DFT results

zinc-blende GaAs (F-43m), Mg on Ga's site next to O on As's site, charge -2, Cs symmetry, atom: the defect's O, with 2 Ga and 1 Mg as neighbours by r²SCAN => single-atom (Einstein) wavenumber (stiffest axis, with all other atoms held) 508 cm-1, single-atom (Einstein) wavenumber (middle axis, with all other atoms held) 440 cm-1, single-atom (Einstein) wavenumber (softest axis, with all other atoms held) 213 cm-1
zinc blende aluminium arsenide, complex of hydrogen in an interstitial position and hydrogen in an interstitial position (H_i–H_i), charge 0, nearly D2d symmetry, atom: one of the defect's two H, with 1 H as neighbours by r²SCAN => single-atom (Einstein) wavenumber (stiffest axis, with all other atoms held) 2818 cm-1, single-atom (Einstein) wavenumber (middle axis, with all other atoms held) 662 cm-1, single-atom (Einstein) wavenumber (softest axis, with all other atoms held) 306 cm-1
rhombohedral lanthanum aluminum oxide, complex of hafnium on the aluminum site and hydrogen in an interstitial position (Hf_Al–H_i), charge +1, C1 symmetry, atom: the defect's H, with 1 O, 1 Hf and 2 La as neighbours by r²SCAN (remark: may depend on the cell's size and k-points) => single-atom (Einstein) wavenumber (stiffest axis, with all other atoms held) 1111 cm-1, single-atom (Einstein) wavenumber (middle axis, with all other atoms held) 1034 cm-1, single-atom (Einstein) wavenumber (softest axis, with all other atoms held) 784 cm-1
θ-aluminium oxide (C2/m), complex of an aluminum monovacancy and hydrogen in an interstitial position (V_Al–H_i), charge 0, C1 symmetry, atom: the defect's H, with 1 O as neighbours by r²SCAN => single-atom (Einstein) wavenumber (stiffest axis, with all other atoms held) 3603 cm-1, single-atom (Einstein) wavenumber (middle axis, with all other atoms held) 906 cm-1, single-atom (Einstein) wavenumber (softest axis, with all other atoms held) 508 cm-1
wurtzite aluminium nitride, complex of silicon on the aluminum site and yttrium on the aluminum site (Si_Al–Y_Al), charge 0, C1 symmetry, atom: the defect's Si, with 4 N as neighbours by PBEsol at r²SCAN's lattice => single-atom (Einstein) wavenumber (stiffest axis, with all other atoms held) 554 cm-1
wurtzite beryllium monoxide (P6_3mc), complex of boron on the beryllium site and fluorine on the oxygen site (B_Be–F_O), charge -1, C1 symmetry, atom: the defect's B, with 2 O and 2 Be as neighbours by RPBE at r²SCAN's lattice => single-atom (Einstein) wavenumber (stiffest axis, with all other atoms held) 862 cm-1
cubic yttrium(III) oxide (Ia-3), complex of hydrogen in an interstitial position and a native oxygen interstitial (H_i–O_i), charge -1, C1 symmetry, atom: the defect's O, with 1 H, 4 Y and 6 O as neighbours by r²SCAN => single-atom (Einstein) wavenumber (stiffest axis, with all other atoms held) 866 cm-1, single-atom (Einstein) wavenumber (middle axis, with all other atoms held) 417 cm-1, single-atom (Einstein) wavenumber (softest axis, with all other atoms held) 391 cm-1
zinc blende indium monophosphide, complex of oxygen on the phosphorus site and oxygen on the phosphorus site (O_P–O_P), charge 0, C2v symmetry, atom: the other of the defect's two O, with 3 In as neighbours by r²SCAN => single-atom (Einstein) wavenumber (stiffest axis, with all other atoms held) 384 cm-1, single-atom (Einstein) wavenumber (middle axis, with all other atoms held) 353 cm-1, single-atom (Einstein) wavenumber (softest axis, with all other atoms held) 184 cm-1
molybdenite (molybdenum(IV) sulfide) (P6_3/mmc), complex of nitrogen on the sulfur site and titanium on the molybdenum site (N_S–Ti_Mo), 2H polytype, at the measured lattice, charge -1, Cs symmetry, atom: the defect's N, with 1 Ti and 2 Mo as neighbours by r²SCAN => single-atom (Einstein) wavenumber (stiffest axis, with all other atoms held) 594 cm-1, single-atom (Einstein) wavenumber (middle axis, with all other atoms held) 533 cm-1, single-atom (Einstein) wavenumber (softest axis, with all other atoms held) 504 cm-1
wurtzite gallium mononitride (P6_3mc), oxygen in an interstitial position (O_i), charge -2, C3v symmetry, atom: the defect's O, with 3 Ga and 1 N as neighbours by r²SCAN => single-atom (Einstein) wavenumber (stiffest axis, with all other atoms held) 613 cm-1, single-atom (Einstein) wavenumber (middle axis, with all other atoms held) 604 cm-1, single-atom (Einstein) wavenumber (softest axis, with all other atoms held) 487 cm-1
cubic scandium(III) oxide, complex of magnesium on the scandium site and nitrogen on the oxygen site (Mg_Sc–N_O), charge +3, C1 symmetry, atom: the defect's N, with 2 O and 3 Sc as neighbours by r²SCAN => single-atom (Einstein) wavenumber (stiffest axis, with all other atoms held) 914 cm-1, single-atom (Einstein) wavenumber (middle axis, with all other atoms held) 720 cm-1, single-atom (Einstein) wavenumber (softest axis, with all other atoms held) 240 cm-1
diamond-cubic Ge (Fd-3m), interstitial Li, at the measured lattice, charge +1, Td symmetry, atom: the defect's Li, with 10 Ge as neighbours by r²SCAN => single-atom (Einstein) wavenumber (stiffest axis, with all other atoms held) 353 cm-1, single-atom (Einstein) wavenumber (middle axis, with all other atoms held) 351 cm-1, single-atom (Einstein) wavenumber (softest axis, with all other atoms held) 347 cm-1